When ZnSe (F-43m) is measured, the ionisation energy is 6.76 eV. Within mBEEF, the (11-20) surface plane of rhombohedral ZnSe (zinc selenide) in R3m, no. 160 (10.0-Å-thick slab) is found to have an IP of 6.2 eV. Within r2SCAN, a neutral Al-site vacancy (next to 6 Al, 2 Ni and 6 Ru) in orthorhombic NbRu3Ni2Al4 in Amm2, no. 38 (40 atoms/cell) is found to have an average outward relaxation of the first-neighbor shell around the defect of -0.013 angstrom and a largest displacement magnitude among host-lattice atoms of 0.062 angstrom. trigonal PdNiAgIn2 in P3m1, no. 156 was studied in PBEsol, where its average DOS within approximately ±0.4 eV of the Fermi level equals 0.498 states/eV per atom. Hf2CN4 in P-3m1 was studied in HSE06, where its average electron effective mass equals 0.89 m_e. Within PBEsol, trigonal BaSrTiMnSe6 in P3m1, no. 156 is found to have an average DOS within approximately ±0.4 eV of the Fermi level of 0.418 states/eV per atom, an electron spin polarization in an energy window around EF of 4.99 %, a largest atomic spin magnetic moment of 2.675 μ_B, a MAE per atom (> 0 for easy axis) of 0.034 meV atom⁻¹, a Ku of 0.226 MJ/m³ and an orbital magnetic moment μL of the most magnetic species of 0.041 μ_B. Within r2SCAN, monoclinic BiTeS(0 0 1) in C2/m, no. 12 (5.6-Å-thick slab) is found to have a calculated energy band gap of 1.1 eV. Within HISS, tetragonal Ag4Sn(1 1 0) in I4/m, no. 87 (4.6-Å-thick slab) (remark: doubtful) is found to have an average DOS within approximately ±0.2 eV of the Fermi level of 0.336 states/eV per atom. Sb substituting for Bi (site 1 of 2) in BiS2 in C2/m (1 in 12) was studied in r²SCAN+D3(BJ), where its length of lattice vector a equals 15.76 angstrom, its unit cell dimension b equals 4.015 angstrom, its lattice parameter c equals 11.42 angstrom, its mean dopant–neighbour distance over the 5 closest atoms equals 2.710 angstrom and its relative change in mean atomic volume equals -0.112 %. Within optB86b-vdW, a neutral Al vacancy (site 7 of 7) in InAl7P2As6 in R3m (48-atom cell, from the pure elements) (remark: doubtful: it includes the strain energy of another functional's geometry) is found to have an E_form of 3.9 eV. Within LAK, Sc4Ge3 in I-43d (remark: doubtful: the average over energy may be far from the value at the Fermi level itself, and can even change the other way) is found to have an average DOS within approximately ±0.4 eV of the Fermi level of 0.456 states/eV per atom. Cd substituting for Ag in monoclinic RbAgZnSe2 in C2/m, no. 12 (site fraction 1/6) was studied in SOGGA11 (remark: doubtful: it includes the strain energy of another functional's geometry), where its energy of substitution equals 0.8 eV. Within PBEsol, tetragonal HfZr4C4N in I4/mmm, no. 139 is found to have a formation energy per atom of -1.2 eV/atom. Within LDA, monoclinic Al2B4As3PSb2 in Cm, no. 8 (remark: doubtful: it includes the strain energy of another functional's geometry) is found to have an E_mix (ref. AlB2P2Sb and AlB2As2Sb, both P3m1) of -21.36 meV atom⁻¹. Within r2SCAN, cubic ZrNH(1 1 0) in F-43m, no. 216 (3.5-Å-thick slab) is found to have an IP of 5.1 eV. Within PBEsol+D3(BJ), beta-CsBiS2(0 0 1) (10.8-Å-thick slab) is found to have an IP of 4.2 eV. monoclinic Sn3Se4 in C2/m, no. 12 was studied in r2SCAN, where its formation energy per atom equals -0.4 eV/atom. Within r2SCAN, tetragonal Ag2InBS4(1 0 0) in I-4, no. 82 (8.3-Å-thick slab) is found to have a CBM depth below vacuum of 4.3 eV. A neutral Sn-site vacancy (10-fold site) in tetragonal Yb5Sn3 in I4/mcm, no. 140 (Sn-rich case, periodic cell with 32 atoms) was studied in r2SCAN (remark: doubtful), where its E_form equals 3.1 eV. Fe substituting for Cr in orthorhombic Fr2CrSe2 in Ibam, no. 72 (site fraction 1/6) was studied in PBEsol, where its average DOS within approximately ±0.4 eV of the Fermi level equals 0.558 states/eV per atom, its electron spin polarization in an energy window around EF equals 59.64 %, its total magnetization of the cell equals 23.31 μ_B and its largest atomic spin magnetic moment equals 3.443 μ_B. A neutral O vacancy (site 7 of 8) in HfTi2GeO8 in Pm (24-atom cell) was studied in HSE06, where its average outward relaxation of the first-neighbor shell around the defect equals -0.061 angstrom and its largest displacement magnitude among host-lattice atoms equals 0.258 angstrom. Within r2SCAN, I substituting for Se (site 5 of 5) in trigonal ZrPt3Se5Te3 in P3m1, no. 156 (site fraction 1/15) (remark: doubtful: it includes the strain energy of another functional's geometry) is found to have an energy of substitution of 0.5 eV. A sheet of monoclinic PtNb2S4Se2 in C2/m, no. 12 (2 layers thick) was studied in rVV10, where its average DOS within approximately ±0.2 eV of the Fermi level equals 0.189 states/eV per atom. rhombohedral Sc4Ru3Ga in R-3m, no. 166 was studied in HSE06 (remark: doubtful: it includes the strain energy of another functional's geometry), where its formation energy per atom equals -0.8 eV/atom. monoclinic LuYO4(0 1 0) in Cm, no. 8 (3.6-Å-thick slab) was studied in HSEsol+SOC, where its IP equals 5.7 eV.